Calculated properties

With r²SCAN, we obtain for monoclinic AlAs2Ga [Cm] an average distance from Al to its 4 nearest neighbors of 2.455 angstrom. Calculations on monoclinic Al3GaN4 [Pm] with GGA-PBE yield an average distance from Al to its 4 nearest neighbors of 1.910 angstrom. With r²SCAN, we obtain for monoclinic AlGaIn3Sb5 [Cm] an average distance from Al to its 4 nearest neighbors of 2.691 angstrom and an average distance from In to its 4 nearest neighbors of 2.827 angstrom. Calculations on Al3GaPSb3 [Amm2] with GGA-PBEsol yield an average distance from Al to its 4 nearest neighbors of 2.599 angstrom. With GGA-PBEsol, we obtain for orthorhombic AlIn3P2Sb2 [Fmm2] an average distance from Al to its 4 nearest neighbors of 2.523 angstrom. With GGA-PBE, we obtain for GaSc2AlN4 [Pm] an average distance from Al to its 4 nearest neighbors of 1.936 angstrom and an average distance from Sc to its 4 nearest neighbors of 2.102 angstrom. With GGA-PBEsol, we obtain for monoclinic AlGa2InO6 [Cm] an average distance from Al to its 4 nearest neighbors of 1.796 angstrom and an average distance from In to its 4 nearest neighbors of 2.128 angstrom. Calculations on monoclinic Al2AsIn3Sb4 [Cm] with GGA-PBE yield an average distance from Al to its 4 nearest neighbors of 2.676 angstrom. With GGA-PBE, we obtain for monoclinic AlAsInP [Cm] an average distance from Al to its 4 nearest neighbors of 2.439 angstrom and an average distance from In to its 4 nearest neighbors of 2.616 angstrom. Calculations on Mg2AlInP2O10 [P21] with GGA-PBEsol yield an average distance from Al to its 4 nearest neighbors of 1.761 angstrom and an average distance from In to its 4 nearest neighbors of 2.022 angstrom. Calculations on monoclinic AlGaO3 [C2/m] with GGA-PBEsol yield an average distance from Al to its 4 nearest neighbors of 1.891 angstrom and an average distance from Ga to its 4 nearest neighbors of 1.845 angstrom.